First-principles data

TlMgTiCl6 (Cc); r2SCAN+U+rVV10; nearest neighbours (Ti–Cl) 2.43 Å; nearest neighbours (Mg–Cl) 2.48 Å; nearest neighbours (Tl–Cl) 3.13 Å